Computed values

Q: What does r²SCAN+rVV10 give for the reaction Si-CH3 + H2 → Si-H + CH4 of one molecule with one Si-CH3 bond in OSG (SiCOH) with two methyl groups per three Si atoms (modeled as Si27C18O45H54) (at a typical Si–C linkage of 1.83 Å, target Si bonded to 3 O and 1 C, leaving C to 3 H and 1 Si, with Si–C–X angles of 109°, 111° and 112°) (remark: this method missed its lab check on reaction energies; the glass is a bond-switching model)?
A: The ΔE_rxn (vs. free molecule + empty glass, by-product removed to the gas phase, negative = favourable) is -0.06 eV.

Q: What does r²SCAN+rVV10//rev-vdW-DF2 give for *Rh(CH2CHCH2)3 + *O → *Rh(CH2CHCH2)2(CH2CHCH) + *OH on Rh(211) (remark: this method puts whole depositions too far uphill; the slab's lower magnetic state isn't used)?
A: The Δ_rE for separately adsorbed species is -0.78 eV.

Q: What does rev-vdW-DF2//r²SCAN+rVV10 give for the reaction N (adatom) + As (top layer) → N (top layer) + As (adatom) (an adatom's exchange into the top layer) on clean (110) surface of GaAs (cell cross-section 1.35 nm² parallel to the surface) (remark: not checked against measurements)?
A: The energy of the products relative to the reactants is -0.69 eV.

Task: estimate the rev-vdW-DF2//r²SCAN+rVV10 result for the reaction Mo(NMe2)4 → C8H23MoN4* + H* (by C-H scission; Mo(NMe2)4 = tetrakis(dimethylamido)molybdenum) at a full inhibitor layer of acetylacetone (enol) (bound by Hacac → C5H7O2* + ½ H2; 3.3 per nm²) on bare Mo(110) surface (cell footprint 1.54 nm²) (remark: not checked against measurements; a product has no bond to the surface, and might desorb).
Answer: ΔE_r for forming the adsorbed products from the non-interacting reactants 0.31 eV

Q: What does rev-vdW-DF2//r²SCAN+rVV10 give for the reaction [C2H3O2]* + HfCp(NMe2)3 → NMe2* + [C2H3O2]Hf(C5H5)(NMe2)2* (HfCp(NMe2)3 = (cyclopentadienyl)tris(dimethylamido)hafnium) at a full inhibitor layer of acetic acid (bound by AcOH → C2H3O2* + ½ H2; 6.7 per nm²), less one molecule per cell, on bare Cu(111) surface (cell footprint 1.48 nm²) (remark: not checked against measurements; other bonds change too)?
A: The ΔE_r for forming the adsorbed products from the non-interacting reactants is -0.13 eV.

Task: estimate the optB88-vdW//rev-vdW-DF2 result for *Ir(CH2CHCH2)2 + *H → *Ir(CH2CHCH2) + *CH3CHCH2 on Ir(211) (remark: this method puts whole depositions too far uphill).
Answer: Δ_rE for separately adsorbed species 0.03 eV

Q: What does rev-vdW-DF2 give for the elementary step cyclo[C(CH2CH3)CH2CH2CH2CH2]* → cyclo[C(CH2CH3)CH2CH2CH2CH]* + H* on the Ru(10-15) surface (remark: not checked against measurements)?
A: The Δ_rE for separately adsorbed species is -0.78 eV.

Q: What does optB88-vdW//rev-vdW-DF2 give for the reaction SiH2SiH2* → 2 SiH2* on Si-terminated MnP-type RhSi(011) (axes b < a < c) (remark: not checked against measurements)?
A: The Δ_rE for separately adsorbed species is -0.34 eV.

Q: What does PBE0-D3(BJ) on r²SCAN+rVV10 geometries give for the reaction Si-Si + H2O → Si-OH + H-Si of one molecule with one Si-Si bond in SiOₓ glass (x = 1.5, simulated as Si44O66) (representative site, bond length 2.33 Å, first shell of attacked Si: 3 O + 1 Si, first shell of leaving Si: 1 O + 3 Si at 104°, 108°, 114° to the bond) (remark: the same calculation in r2SCAN+rVV10 missed its lab check on reaction energies; the glass is a bond-switching model)?
A: The energy of reaction from the separated gas molecule and glass, negative when energetically favored is -0.44 eV.

Task: estimate the HSE06-D3(BJ)//r²SCAN+rVV10 result for the reaction pyrrole → NC4H4* + H* (by N-H scission, opening one of the surface's Si-O bonds) on methylated a-SiO2 slab modeling SiOCH, bearing 2.8 Si-CH3 groups and 1.4 OH groups per nm² (cell footprint 1.45 nm²) (remark: not checked against measurements; one patch of a glass that a learned potential made; the slab may have a lower form).
Answer: ΔE_r for forming the adsorbed products from the non-interacting reactants 1.08 eV

Q: What does rev-vdW-DF2 give for CH2CH(a) → CH2C(a) + H(a) on IrAl(110)-Al/Ir (remark: not checked against measurements)?
A: The Δ_rE for separately adsorbed species is 0.00 eV.

Task: estimate the r²SCAN+rVV10//rev-vdW-DF2 result for the reaction MoNF* → MoF* + N* on Mo/N-terminated β-Mo2N(001) (remark: this method puts whole depositions too far uphill).
Answer: Δ_rE for separately adsorbed species 0.40 eV